First-principles data

Calculations on the layered Ruddlesden-Popper perovskite Sr5Ti4O13 ((001) film at +2% biaxial strain, space group Cmc21, the ideal Ruddlesden-Popper cell's axes a ≤ b) with DFT-LDA (remark: the same calculation in r2SCAN+rVV10 missed its lab check; the cell is polar, so this may be a frozen ferroelectric's response; r2SCAN+rVV10 missed a lab check of how strain shifts anatase's soft mode) yield a soft-mode frequency ω_s in the a direction of 53 1/cm, a frequency of the b-polarised soft phonon of 53 1/cm, a soft phonon frequency for polarization along c of 176 1/cm, a ratio of the soft-mode dielectric strength to the ionic permittivity along a of 0.13, a relative contribution of the soft mode to the lattice dielectric constant along b of 0.13 and a relative contribution of the soft mode to the lattice dielectric constant along c of 0.14.
Calculations on Re on Al's site in alpha-Al2O3 (R-3c) with DD-RSH-CAM yield a lowest value of q among the stable charge states of -2 e.
With HISS, we obtain for O interstitial near the amorphous SiO2/amorphous InGaZnO4 interface (1.1 Å from interface 2 in a-InGaZnO4, bonded to 3 In for q = +2 and to 1 Ga + 2 Zn for q = -2) (remark: one site in one model; the defect moves or rebonds away from this site; not converged with the cell's size; the same calculation in HSE06 missed its lab check) an effective electron correlation energy, U_eff, of the defect in charge state +1 of 0.58 eV and an effective electron correlation energy, U_eff, of the defect in charge state -1 of -0.37 eV.
With rev-vdW-DF2, we obtain for a substitutional Al impurity at a lattice site 4.6 Å beneath the (110) surface of Ta an Al height above the topmost atoms of the clean surface of -4.58 Å, an Al off-centering distance of 0.01 Å, an Al–Ta nearest-neighbour distance of 2.88 Å, a Bader net atomic charge Q(Al) of 0.05 e and a largest atomic displacement in the host lattice of 0.04 Å.
Calculations on Ga on Hf's site next to N on O's site in HfZrO4 (Pc) (polar orthorhombic phase, Hf and Zr in alternate (001) planes, charge -2, on the O site with 2 Hf at 2.12 to 2.24 Å and 2 Zr at 2.15 to 2.26 Å, atom: Hf with 6 O at 2.04 to 2.30 Å and 1 N at 2.19 Å, 2.2 Å from the defect) with r2SCAN ΔSCF (remark: such values missed their lab check, which had only other elements; the frozen core may make Hf's shifts 10 to 20% too large) yield a binding-energy shift of the Hf 4f photoemission peak from its position in the defect-free material of -0.74 eV, an initial-state Hf 4f binding-energy shift with respect to the pristine crystal of -0.67 eV and a core-hole screening component of the hafnium 4f XPS chemical shift vs. the defect-free crystal of -0.07 eV.
With PBEsol ΔSCF on r2SCAN+rVV10 geometries, we obtain for a Cl atom (bonded to Ta; Cl-Ta 2.25 Å) of intact adsorbed TaCl5 on a-SiO2 with CH3 bonded to surface Si at 4.1 groups/nm² (adsorption density 0.69 nm⁻²) (remark: its lab check passed, but had no case like this; one small patch, and a learned potential made the glass) a Cl 2p3/2 binding energy (referenced to the vacuum level of the adsorbate-free surface, calibrated to one measured line) of 204.82 eV.
With ωB97M-V/C-PCM//B3LYP-D4, we obtain for the aqueous cleavage of the Zr-O bond of ZrF3-OZr(OH)3 (a cluster model of ZrO2) by H2O2 (keeping its O-O bond) (3 further explicit waters, etchant at 1 mol/L, a path on which the metal first binds the new group) (remark: this method missed its lab check; the change with temperature is unreliable; the metal has fewer neighbors than in many solids, so may react far more easily than its film; the metal may hold too few waters; ωB97M-V's barriers on metals are below measured ones; forms with a further bridge, which can be much lower, were left out) a common logarithm of the transition-state theory (TST) rate per bond per second in 1 molar etchant at 80 °C of 4.3.
With transition-state theory on RPBE//r2SCAN+rVV10, we obtain for the reaction OH* → O* + H* (ligand's decomposition on a metal; following H2O → OH* + H) on bare Mo(110) (1.12 nm² cell) a log10(k/s⁻¹) at 100 °C of 6.4, a log10(k/s⁻¹) at 200 °C of 7.8, a log10(k/s⁻¹) at 300 °C of 8.7 and a log10(k/s⁻¹) at 400 °C of 9.4.